{"formula": "Ba2GeIr3O12", "sg": "R-3m", "xc": "r2SCAN", "formation energy [eV per atom]": -1.50}
{"formula": "InCo2Hf2", "sg": "Immm", "xc": "r2SCAN", "remark": "metallic, and in good metals electrons carry most of the heat", "bulk over shear modulus": 2.82, "longitudinal sound speed [km/s]": 4.23, "transverse sound speed [km/s]": 2.08, "mean sound speed [km/s]": 2.33, "Debye temperature [K]": 271, "minimum lattice thermal conductivity [W/(m K)]": 0.71}
{"formula": "LaCaTe2", "sg": "P63/mmc", "xc": "r2SCAN+rVV10", "states at the Fermi level per eV per atom of its element (Ca 3d)": 0.086, "states at the Fermi level per eV per atom of its element (La 5d)": 0.28, "states at the Fermi level per eV per atom of its element (La 4f)": 0.029, "states at the Fermi level per eV per atom of its element (Te 5s)": 0.001, "states at the Fermi level per eV per atom of its element (Te 5p)": 0.020}
{"formula": "PrCdGa", "sg": "P-62m", "xc": "r2SCAN", "absorption of a small sphere in water (400 to 700 nm) [μm²/μm³]": 12, "absorption of a small sphere in water (700 to 1350 nm) [μm²/μm³]": 3.8}
{"formula": "Pb4RaSe5", "sg": "Immm", "xc": "r2SCAN shifted to the HSE06 gap+SOC", "refractive index at long wavelengths": 3.81, "electronic permittivity": 14.5, "refractive index at 589 nm": 4.73, "birefringence at long wavelengths": 0.181, "birefringence at 589 nm": 0.205, "onset of direct absorption at 1 per μm [eV]": 0.95}
{"formula": "CoCa2SbO6", "sg": "P21/c", "xc": "HSE06", "computed band gap [eV]": 2.87}
{"formula": "Mg3FeAl12Si4O24(BO3)4", "sg": "Pm", "xc": "r2SCAN+U", "elastic constant (C44) [GPa]": 64.4, "elastic constant (C55) [GPa]": 57.9, "elastic constant (C66) [GPa]": 119, "elastic constant (C15) [GPa]": -0.9, "elastic constant (C25) [GPa]": 0.2, "elastic constant (C35) [GPa]": -1.3}
{"formula": "Cu3BiBa2O6", "sg": "P4/mmm", "xc": "r2SCAN+U", "mean Bader basin volume (Ba) [Å³]": 23.8, "mean Bader basin volume (Bi) [Å³]": 16.4, "mean Bader basin volume (Cu) [Å³]": 13.9, "mean Bader basin volume (O) [Å³]": 12.6}
{"formula": "Ir2Rh3", "sg": "P21/m", "xc": "r2SCAN", "interband ε2 (3 eV)": 16, "interband ε2 (5 eV)": 3.9}
{"formula": "RuYSi", "sg": "Pnma", "xc": "r2SCAN", "colour CIELAB (L*)": 74, "colour CIELAB (a*)": 3, "colour CIELAB (b*)": 1, "colour CIELAB (C*)": 3}
{"formula": "Pt2Ni2Mo", "sg": "C2/m", "xc": "r2SCAN", "absorption of a small sphere in water (400 to 700 nm) [μm²/μm³]": 7.3, "absorption of a small sphere in water (700 to 1350 nm) [μm²/μm³]": 2.3}
{"formula": "Sr2IrN2", "sg": "I4/mmm", "xc": "r2SCAN", "sizes of spin moments (with spin-orbit coupling, Ir) [μB]": 0.20}